DFT results

PBE+D3(BJ) gives cubic boron arsenide(110) (F-43m) (15.3-Å-thick slab) (remark: doubtful: it includes the strain energy of another functional's geometry) a surface energy of 1.8 J/m².